compound & space group & case & method & remark & result \\
\hline
Mn2VS3 & Pbcm, no. 57 & - & r2SCAN+rVV10 & - & calculated direct gap E_g^dir 0.82 eV \\
CaHfSe3 & Pnma, no. 62 & - & r2SCANh & - & enthalpy of formation -1.8 eV atom⁻¹ \\
SrBiNbO5 & Pnma, no. 62 & - & DFT-r2SCAN & - & enthalpy of formation -2.6 eV atom⁻¹ \\
Ca2SnS4 & P-4, no. 81 & - & the RPA on formation and cohesion (on r2SCAN's orbitals) & from white Sn & energy of formation from the elements within the RPA -1.57 eV atom⁻¹ \\
ordered ZnSe0.5S0.5 & P-42c, no. 112 & - & r2SCAN+rVV10 & - & enthalpy of formation -0.9 eV atom⁻¹ \\
YC3N5 & P-1, no. 2 & - & r2SCAN+rVV10 & - & calculated density 3.61 g/cc; E_compound − E_competing phases 54 meV/atom; cohesive energy (E_coh) 6.27 eV atom⁻¹ \\
LuVN2 & R-3m & - & DFT-r2SCAN & - & bulk elastic modulus 216 GPa \\
Cu2SiO4 & P4_2/nnm, no. 134 & - & r2SCAN+U+rVV10 & - & shear modulus μ 28 GPa; Young's modulus 79 GPa \\
Cs3MnI5 & I4/mcm, no. 140 & - & r2SCAN+U+rVV10 & - & bulk elastic modulus 12 GPa \\
NbCoAl & Imma & - & DFT-r2SCAN & - & calculated density 7.01 g/cc; E_compound − E_competing phases 78 meV/atom; cohesive energy (E_coh) 5.29 eV atom⁻¹; density of states at the Fermi level 0.72 per eV per atom \\
PtVSbS6 & P312 & - & r2SCAN+rVV10 & - & E_compound − E_competing phases 35 meV/atom \\
Pd2CdPb(1 1 1) slab & Fm-3m, no. 225 & - & r2SCAN+rVV10 & - & γ_surf 1.2 J m-2 \\
Ti3AlP4 & P2/m, no. 10 & - & r2SCAN+rVV10 & - & calculated density 3.69 g/cc; E_compound − E_competing phases 220 meV/atom; cohesive energy (E_coh) 5.05 eV atom⁻¹; density of states at the Fermi level 0.35 per eV per atom \\
La3O4 & R-3m & - & DFT-r2SCAN & the magnetic order is undecided & maximum local magnetic moment 0.06 μ_B; J_s 0.08 T \\
Ta3W(1 1 0) slab & P4/mmm, no. 123 & - & DFT-r2SCAN & - & γ_surf 2.8 J m-2 \\
Ba2YbF6 & Cmce, no. 64 & - & DFT-r2SCAN & - & volume 18 Å³/atom \\
PbMnZrO5 & P42/nmc & - & r2SCAN+U+rVV10 & - & calculated density 7.52 g/cc; E_compound − E_competing phases 31 meV/atom \\
CoNiB & Pnma, no. 62 & - & DFT-r2SCAN & - & enthalpy of formation -0.2 eV atom⁻¹ \\
CaTiSe2 & P-1, no. 2 & - & DFT-r2SCAN & - & enthalpy of formation -1.7 eV atom⁻¹ \\
Cr2Mo2Te5 & C2/m & - & r2SCAN+rVV10 & the magnetic order is undecided & maximum local magnetic moment 3.72 μ_B; J_s 0.00 T; abs((N_↑ − N_↓)/(N_↑ + N_↓)) at E_F 0.00 %; E(lowest non-FM order) − E(FM) -24 meV per magnetic atom \\
antimony selenide iodide (SbSeI) & Pnma, no. 62 & - & diffusion Monte Carlo on cohesion (with LDA's fixed nodes, against r2SCAN+rVV10) & - & DMC correction to the cohesive energy -0.16 eV atom⁻¹ \\
TiFeAl & P-3m1, no. 164 & - & DFT-r2SCAN & - & calculated density 5.30 g/cc; E_compound − E_competing phases 12 meV/atom; cohesive energy (E_coh) 4.66 eV atom⁻¹; density of states at the Fermi level 0.15 per eV per atom \\
LiGaSiSe4 & I222 & (100) surface & DFT-r2SCAN & - & ionization energy 6.2 eV \\
NaMnMoO5 & Cm, no. 8 & - & r2SCAN+U & - & shear modulus μ 25 GPa; Young's modulus 66 GPa \\